[DFT-PBEsol] GB diffusion of Cl in the Σ5 (310)[001] symmetric tilt GB of fcc Ag (remark: the same calculation in r2SCAN missed its lab check): migration energy of the Cl–vacancy pair on Ag sites along [001] = 0.76 eV, migration energy of the Cl–vacancy pair on Ag sites along [1-30] = 0.93 eV, migration energy of the Cl interstitial or interstitialcy along [001] = 0.44 eV, migration energy of the Cl interstitial or interstitialcy along [1-30] = 0.78 eV